- defect complex of N_O and H near the interface of amorphous HfO2 on amorphous InGa3Zn2O8, 2.3 Å into the amorphous InGa3Zn2O8 from interface 1: r2SCAN (remark: one site in one model; includes a wider rearrangement of the stack; not checked against measurements) binding energy (positive if bound) relative to interstitial H 4.9 Å into the amorphous InGa3Zn2O8 (Fermi level at the CBM of amorphous InGa3Zn2O8) 1.32 eV